bare surface of amorphous InGaZnO4, reaction H2 → H* + H* (dissociative adsorption), 1.16 nm² supercell
functional: HSE06-D3(BJ)//r2SCAN+rVV10
remark: r2SCAN+rVV10 missed its lab check on barriers; one patch of a glass that a learned potential made
energy barrier relative to the adsorbed reactants: 0.21 eV
ΔE_TS (vs. separated reactants): -0.01 eV

amorphous HfO2 with 6.7 OH per 100 Å² of surface, reaction [C6H6N]* + Hf(MeCp)2Me(OMe) → Me* + [C6H6N]Hf(MeCp)2(OMe) (Hf(MeCp)2Me(OMe) = methoxo(methyl)bis(methylcyclopentadienyl)hafnium) at a full inhibitor layer of aniline (bound by aniline + OH* → C6H6N* + H2O; 4.2 per nm²), less one molecule per cell,, 1.19 nm² supercell
functional: ωB97M-V//r2SCAN+rVV10
remark: not checked against measurements; one patch of a glass that a learned potential made
saddle-point energy relative to the isolated reactants: 1.09 eV
activation energy from the adsorbed state: 2.20 eV
reaction energy from the separated reactants to the adsorbed products: -0.52 eV
reaction energy from the separated reactants to the separated products: 0.68 eV

amorphous SiO2 with 4.1 OH per 100 Å² of surface, tetrakis(ethylmethylamido)hafnium adsorbed on a full inhibitor layer of acetic acid (bound by AcOH + OH* → C2H3O2* + H2O; 3.4 per nm²), 1.45 nm² supercell
functional: ωB97M-V//r2SCAN+rVV10
remark: not checked against measurements; one patch of a glass that a learned potential made; the slab has a lower form
molecular E_ads, negative for exothermic adsorption: -1.09 eV

clean ruthenium (0001) surface, reaction [C5H7O2]* + HfCp2Cl2 → Cl* + [C5H7O2]Hf(C5H5)2Cl* (HfCp2Cl2 = dichlorobis(cyclopentadienyl)hafnium) at a full inhibitor layer of acetylacetone (enol) (bound by Hacac → C5H7O2* + ½ H2; 2.5 per nm²), 1.57 nm² supercell
functional: optB88-vdW//r2SCAN+rVV10
remark: not checked against measurements
reaction energy from the separated reactants to the adsorbed products: -1.22 eV